{"compound": "cubic diamond (carbon)", "system": "Cl(i) defect, defect charge -1, concentration 1e20 cm⁻³, carrier-phonon scattering not included", "method": "r2SCAN + T-matrix and Boltzmann transport", "remark": "this method missed its lab check on dopants that give free carriers", "mean phonon-defect scattering rate τ⁻¹ at 4 THz from the force-constant perturbation VK alone [ns⁻¹]": 0.15, "mean phonon-defect scattering rate τ⁻¹ at 6 THz from the force-constant perturbation VK alone [ns⁻¹]": 0.81, "mean phonon-defect scattering rate τ⁻¹ at 8 THz from the force-constant perturbation VK alone [ns⁻¹]": 2.9, "mean phonon-defect scattering rate τ⁻¹ at 12 THz from the force-constant perturbation VK alone [ns⁻¹]": 89, "mean phonon-defect scattering rate τ⁻¹ at 16 THz from the force-constant perturbation VK alone [ns⁻¹]": 110, "mean phonon-defect scattering rate τ⁻¹ at 24 THz from the force-constant perturbation VK alone [ns⁻¹]": 160}
{"compound": "amorphous HfO2 with 6.7 OH per nm²", "system": "N atom (in C8H25HfN4; bonded to H, 2 C and Hf; donating an H bond to O) of reacted Hf(NMe2)4 (turned into C8H25HfN4 (with H from the slab, on Hf and O)), coverage 0.84 per nm²", "method": "r2SCAN on r2SCAN+rVV10 geometries", "remark": "one small patch, and a learned potential made the glass; other products may be lower", "Bader atomic charge q(N) in the electronic ground state [e]": -1.23, "Bader charge of N with the core hole (hole charge included) [e]": -1.21, "adsorbate's uptake of Bader electrons in response to core ionisation (overstates the charge transfer)": 0.12}
{"compound": "beta-silicon nitride", "system": "diffusion of the P(N)-v(N) complex, path: the lowest for long-range travel along one line, charge +1", "method": "r²SCAN", "remark": "not checked against measurements", "migration energy [eV]": 4.87}
{"compound": "one CO molecule on free-standing pristine hexagonal bilayer SiO2", "system": "in its physisorption well", "method": "HSE06-D3(BJ) on r2SCAN+rVV10 geometries", "theoretical HOMO–LUMO gap at the Γ point in a periodic sheet of 84 atoms [eV]": 7.35}
{"compound": "InGaZnO4 (amorphous, low density, 5.53 g/cm³)", "system": "O atom (bonded to 1 In, 1 Ga and 1 Zn; 2.76 Å from the defect) at an O vacancy holding two H (charge 0; as two H on metals; the missing O was bonded to 1 Ga and 2 Zn; nearest metals Zn at 1.7 Å, Ga at 2.2 Å, Zn at 2.6 Å, Zn at 3.3 Å and Ga at 3.7 Å)", "method": "LAK on r2SCAN geometries", "remark": "such values missed their lab check; a learned potential made the glass; includes a lasting rearrangement of the glass", "C_Q (e²qQ/h) of ¹⁷O [MHz]": 4.98}
{"compound": "amorphous In-Ga-Zn oxide (In:Ga:Zn = 2:1:1)", "system": "In atom (with a share of the trapped electrons; neighbours O at 2.11, 2.17, 2.28, 2.40 and 2.44 Å; nearest metal Zn at 2.81 Å; 2.78 Å from the defect) at interstitial H (charge -1; as a hydroxyl; nearest metals Ga at 2.3 Å, Zn at 2.5 Å, In at 2.7 Å, In at 2.8 Å and Zn at 2.8 Å)", "method": "LAK on r2SCAN geometries", "remark": "such values missed their lab check, which had only other elements; a learned potential made the glass; it may ionize in a larger cell; metals trap two of the electrons, and in HSE06 such forms are almost never as stable as charge +1; includes a lasting rearrangement of the glass", "C_Q(¹¹⁵In) [MHz]": -258, "EFG asymmetry parameter η": 0.52}
{"compound": "HF2⁻-mediated Ge–Si bond scission in the SiGe model cluster GeH(SiH3)(OH)-SiH3 in water", "system": "3 extra explicit H2O, [etchant] = 1 M, direct, adduct-free alternative to the lowest pathway found", "method": "ωB97M-V/SMD//B3LYP-D4", "remark": "this method missed its lab check; ωB97M-V's barriers for Ge and SiGe are far above those from measured etch rates", "maximum Gibbs energy rise from the reactants or any minimum to a later transition state at 25 °C [kJ mol⁻¹]": 144.5}
{"compound": "m-HfO2(010) with TiN(001) top and bottom electrodes and 3.7 additional O atoms per nm²", "system": "Hf atom (bonded to 5 O at 1.90 to 2.31 Å; 2.3 Å from the defect's centre; 3.0 Å into the monoclinic HfO2(010) from the electrode's outer plane) at an O vacancy (2.0 Å into the monoclinic HfO2(010) from the electrode's outer plane) in a stack", "method": "r2SCAN ΔSCF", "remark": "atoms' shifts narrowly missed their lab check; one small model of the interface; a lower structure may be missing; a final state screened by an electron from the metal, up to 1 eV under the poorly screened one; the frozen core made Hf's shifts 21% too large in test molecules", "Hf 4f core-level shift relative to the same atom in the defect-free structure [eV]": -0.05}
{"compound": "CF3C(O)CC(CF3)O* → CC(CF3)O* + CF3CO* on Ru(0001)", "method": "RPBE//rev-vdW-DF2", "activation energy from the adsorbed reactant [eV]": 0.64}
{"compound": "free-standing α-Al2O3(10-10) slab (corundum, R-3c) with 12 cation layers", "system": "H2O adsorbed on both surfaces at 2 per 62 Å² each, indexed to lattice parameters 4.8, 4.8 and 13.0 Å", "method": "LDA on r2SCAN+rVV10 geometries", "remark": "the same calculation in r2SCAN+rVV10 missed its lab check", "surface energy (mean of both faces, relative to the crystal and free H2O at 0 K) [J/m^2]": 1.26, "energy of adsorption on the initially bare film, per H2O (negative when energetically favoured) [eV]": -2.574}
{"compound": "H-terminated Si(111) (one H per surface Si atom)", "system": "etch step (*Si)SiH(OH)2 + HCl(g) → *SiH + SiHCl(OH)2(g) (HCl breaking the last Si-Si back bond), cell area 1.15 nm²", "method": "rev-vdW-DF2//r2SCAN+rVV10", "remark": "not checked against measurements", "E_ads = E(surface + reactant) − E(surface) − E(reactant) [eV]": -0.29, "reaction energy ΔEr (free reactants → free products) [eV]": -0.74, "energy change on forming the adsorbed products from the separated reactants [eV]": -1.00, "energy required to desorb the volatile reaction product [eV]": 0.26}
{"compound": "an isolated pair of neutral Li and Hg atoms", "system": "lowest electronic state found, relative to the separate atoms", "method": "scalar-relativistic r2SCAN", "remark": "not checked against measurements", "interaction energy at a separation of 0.4 Å [eV]": 765.3, "interaction energy at a separation of 0.45 Å [eV]": 551.6, "interaction energy at a separation of 0.5 Å [eV]": 406.6, "interaction energy at a separation of 0.6 Å [eV]": 234.7, "interaction energy at a separation of 0.7 Å [eV]": 143.8, "interaction energy at a separation of 0.8 Å [eV]": 91.33}
{"compound": "an isolated pair of neutral Ge and Mo atoms", "system": "lowest electronic state found, spin-unrestricted", "method": "scalar-relativistic MP2", "remark": "unlike r2SCAN's", "Nα − Nβ at R = 0.45 Å": 0.00, "Nα − Nβ at R = 1.2 Å": 0.00, "Nα − Nβ at R = 1.3 Å": 2, "Nα − Nβ at R = 1.8 Å": 2, "Nα − Nβ at R = 2 Å": 0.00}
{"compound": "cobalt disilicide", "space_group": "Fm-3m", "system": "Ta(Si) defect", "method": "RPBE + defect scattering theory", "remark": "not checked against measurements", "dρ_0/dc (c → 0) [μΩ cm per at.%]": 10.7}
{"compound": "In2O3 with an amorphous structure", "system": "O atom (bonded to 4 In; 3.27 Å from the defect) at an O vacancy (charge +2; the missing O was bonded to 3 In; nearest metals In at 2.1 Å, In at 2.5 Å, In at 3.3 Å, In at 3.4 Å and In at 3.5 Å)", "method": "LAK on r2SCAN geometries", "remark": "such values missed their lab check; a learned potential made the glass; includes a lasting rearrangement of the glass; the sign means little, as η is near 1", "C_Q (e²qQ/h) of ¹⁷O [MHz]": -2.49}
{"compound": "gas-phase ion-pair dissociation e⁻ + Ta(O)H → TaH⁺ + O⁻ + e⁻", "method": "B2GP-PLYP-D3(BJ)//ωB97X-D3(BJ)", "remark": "not checked against measurements; a ground state's spin is unsure", "thermochemical threshold at 0 K [eV]": 14.02}
{"compound": "the gas-phase dissociative ionization e⁻ + Cu(OH)(dmap) → Cu(dmap)⁺ + OH + 2 e⁻", "system": "dmap: 1-dimethylamino-2-propoxo", "method": "PBE0-D3(BJ)//ωB97X-D3(BJ)", "remark": "not checked against measurements", "thermochemical threshold at 0 K [eV]": 10.20}
{"compound": "Gd dopant on the Ga sublattice at the (10-10)-plane 180° domain wall in wurtzite GaN", "system": "zigzag IDB* wall, defect charge q = 0, A_wall = 99 Å² per defect", "method": "LDA on r2SCAN+rVV10 geometries", "remark": "not checked against measurements", "binding energy of the defect to the domain wall, positive for attraction [eV]": 0.139, "magnitude of the energy change of the defect from one domain to the other [eV]": 0.000}
{"compound": "OZr3", "space_group": "R32", "system": "r2SCAN-optimized geometry", "method": "LAK", "Sharvin conductance per unit area through the (0001) plane [×10¹⁵ S/m²]": 0.213, "Sharvin conductance per unit area through the (10-10) plane [×10¹⁵ S/m²]": 0.131, "Sharvin conductance per unit area through the (11-20) plane [×10¹⁵ S/m²]": 0.131, "Sharvin conductance per unit area through the (10-11) plane [×10¹⁵ S/m²]": 0.135}
{"compound": "Ruddlesden-Popper Sr2TiO4 supercell (4 f.u.) containing 1 La and 1 Na on the Sr sublattice", "system": "lowest arrangement found, stress-free, space group Cm, the ideal Ruddlesden-Popper cell's axes a ≤ b, single domain at 0 K and fixed strain", "method": "PBEsol", "remark": "the same calculation in r2SCAN+rVV10 missed its lab check; the cell is polar, so this may be a frozen ferroelectric's response", "average static permittivity ⟨εs⟩": 51.3, "zero-frequency relative permittivity along a": 70.0, "static dielectric constant along b": 64.1, "static permittivity εc": 19.7}
{"compound": "reaction MoHCp2* → MoH(Cp)* + (Cp)* on Mo(321)", "method": "harmonic transition-state theory on optB88-vdW//rev-vdW-DF2", "remark": "the same calculation in rev-vdW-DF2 missed its lab check on barriers", "log10 kf(200 °C) in s⁻¹": 10.9, "log10 kf(300 °C) in s⁻¹": 11.2, "log10 kf(400 °C) in s⁻¹": 11.5, "log10 of the reverse rate coefficient in s⁻¹ per surface site at 300 °C, for unit coverages of the reacting species": 5.3}
{"compound": "H-covered 4H-SiC(0001) with bilayer steps", "system": "reaction H* + H* → H2(g) (recombinative desorption) at two neighbouring atoms of a step's edge (C-H and C-H), 2.62 nm² cell", "method": "RPBE//r2SCAN+rVV10", "remark": "not checked against measurements", "reaction energy including product desorption [eV]": 3.93}
{"compound": "Langmuir–Hinshelwood reaction of NH3* with Cl* yielding NH2* and HCl* on N-terminated epsilon-TaN(10-11)", "method": "harmonic transition-state theory on RPBE//rev-vdW-DF2", "remark": "freeing the products takes more than this barrier; only an estimate, as no saddle converged; a reactant or product has no intact minimum", "log10 k_fwd (s⁻¹ per site, unit coverages) at 200 °C": -5.3, "log10 k_fwd (s⁻¹ per site, unit coverages) at 300 °C": -2.0, "log10 k_fwd (s⁻¹ per site, unit coverages) at 400 °C": 0.4}
{"compound": "reaction W(C6H6)* → W(cyclo[CCHCHCHCHCH])* + H* on Si-terminated tetragonal WSi2(112)", "method": "optB88-vdW//rev-vdW-DF2", "remark": "the same calculation in rev-vdW-DF2 missed its lab check", "activation energy from the adsorbed reactant [eV]": 1.80}